DFT results

With MGGAC, we obtain for Se substituting for Cl in elpasolite Cs2NaTbCl6 (1 out of 18) a net spin magnetisation per cell of 19 μB and a maximum local spin moment of 5.858 μB.
Calculations on Cd substituting for B in magnesium boron nitride (space group P4/mmm, no. 123) (1 out of 4) with r2SCAN (remark: doubtful) yield a net spin magnetisation per cell of 1 μB and a maximum local spin moment of 0.246 μB.